Calculated properties

Q: What does r²SCAN give for AgTaSeS2 (space group Cmcm) (remark: doubtful: the gap is so narrow that the bands may be inverted)?
A: The hole mass (harmonic mean over directions) is 0.327 m_e.

Q: What does HSE12s give for the S$_{2}$Sc$_{2}$Se(100) surface (space group Immm) (7.4 Å thick layer)?
A: The calculated band gap is 2.12 eV.